crystal, space group, theory, ρ [g/cm^3], E_compound − E_competing phases [meV/atom], crystal binding energy relative to isolated atoms [eV/atom], total density of states (TDOS) at EF [per eV per atom]
NaMg₂MnTe₄, Pmn2₁, DFT-PBE, 3.75, 118, 2.78, 0.54